Crystal & Symmetry & Theory & Result \\
\hline
Ruddlesden–Popper Li2La2Ti3O10 & - & r²SCAN shifted to the HSE06 gap & refractive index at long wavelengths 2.16; electronic permittivity 4.68; refractive index at 589 nm 2.23; birefringence at long wavelengths 0.021; birefringence at 589 nm 0.015; Abbe number 26 \\
orthorhombic MgHfO3 & Cmcm & r²SCAN shifted to the HSE06 gap & refractive index at long wavelengths 1.95; electronic permittivity 3.81; refractive index at 589 nm 1.99; birefringence at long wavelengths 0.041; birefringence at 589 nm 0.048; Abbe number 40 \\
triclinic Co(SO4)F & P-1 & r²SCAN+U shifted to the HSE06 gap & refractive index at long wavelengths 1.90; electronic permittivity 3.61; refractive index at 589 nm 2.05; birefringence at long wavelengths 0.144; birefringence at 589 nm 0.223; onset of direct absorption at 1 per μm 2.87 eV \\
C9H12O5 & P21 & r²SCAN+rVV10 shifted to the HSE06 gap & refractive index at long wavelengths 1.58; electronic permittivity 2.50; refractive index at 589 nm 1.59; birefringence at long wavelengths 0.050; birefringence at 589 nm 0.052; Abbe number 69 \\
monoclinic CsCrP2Se4S3 & C2 & r²SCAN+rVV10 shifted to the HSE06 gap & refractive index at long wavelengths 2.41; electronic permittivity 5.80; refractive index at 589 nm 2.60; birefringence at long wavelengths 0.196; birefringence at 589 nm 0.283; onset of direct absorption at 1 per μm 2.75 eV \\
orthorhombic BaMg2Bi2 & Fddd & r²SCAN+rVV10 shifted to the HSE06 gap & refractive index at long wavelengths 3.31; electronic permittivity 11.0; refractive index at 589 nm 4.25; birefringence at long wavelengths 0.256; birefringence at 589 nm 0.623; onset of direct absorption at 1 per μm 1.25 eV \\
monoclinic K2CrH2F8 & P21/c & r²SCAN+U shifted to the HSE06 gap & refractive index at long wavelengths 1.46; electronic permittivity 2.13; refractive index at 589 nm 1.47; birefringence at long wavelengths 0.072; birefringence at 589 nm 0.081; Abbe number 42 \\
triclinic La2Ti3O9 & P-1 & r²SCAN shifted to the HSE06 gap & refractive index at long wavelengths 2.10; electronic permittivity 4.42; refractive index at 589 nm 2.15; birefringence at long wavelengths 0.091; birefringence at 589 nm 0.101; Abbe number 29 \\